Calculated properties

| crystal | symmetry | case | theory | result |
|---|---|---|---|---|
| Ba2Ag5LaSe5S | Cm | +1% biaxial strain in the (010) plane | DFT-PBEsol | E_strain 1.349 meV atom⁻¹; mean in-plane stress σ∥ (positive = tensile) 0.864 GPa |
| PtSe | R3m | +1% (0001) biaxial strain | PET-OMAD-S (machine-learned potential) | E_strain 1.537 meV atom⁻¹; mean in-plane stress σ∥ (positive = tensile) 1.290 GPa |
| Na2SnTeO6 | R3 | +1% uniaxial strain along [0001] | DFT-PBEsol | E_strain 0.320 meV atom⁻¹; uniaxial stress σ (positive in tension) 0.771 GPa |
| chalcopyrite zinc tin phosphide | - | -1.5% axial strain in the [110] direction | DFT (r2SCAN) | E_strain 1.861 meV atom⁻¹; uniaxial stress σ (positive in tension) -1.772 GPa |
| chalcopyrite CuBS2 | - | +3% axial strain in the [001] direction | DFT-PBEsol | E_strain 4.486 meV atom⁻¹; uniaxial stress σ (positive in tension) 3.629 GPa |
| AgCu3Ba2O4 | C2/m | -2% axial strain in the [010] direction | r2SCAN+rVV10 | E_strain 1.962 meV atom⁻¹; uniaxial stress σ (positive in tension) -1.913 GPa |
| Al2In2NP3 | Amm2 | (001)-plane biaxial strain: -4.5%, cell clamped out of plane | hybrid DFT (HSE06) | E_strain 57.11 meV atom⁻¹; mean in-plane stress σ∥ (positive = tensile) -11.20 GPa |
| SiGe | P21 | -1% axial strain in the [100] direction | DFT-PBEsol | E_strain 1.023 meV atom⁻¹; uniaxial stress σ (positive in tension) -1.732 GPa |
| SnMgO2 | I4mm | +0.5% (100) biaxial strain | DFT (LDA) | E_strain 0.080 meV atom⁻¹; mean in-plane stress σ∥ (positive = tensile) 0.268 GPa |
| orthorhombic copper germanium selenide | Imm2 | -0.5% (010) biaxial strain | HSE12s | E_strain 0.417 meV atom⁻¹; mean in-plane stress σ∥ (positive = tensile) -0.600 GPa |
| Lu2SrS2H4 | I4/mmm | -0.5% axial strain in the [100] direction | DFT (LDA) | E_strain 0.186 meV atom⁻¹; uniaxial stress σ (positive in tension) -0.760 GPa |
| GaAlB2N4 | R3m | +1% biaxial strain in the (0001) plane | LAK | E_strain 2.315 meV atom⁻¹; mean in-plane stress σ∥ (positive = tensile) 5.416 GPa |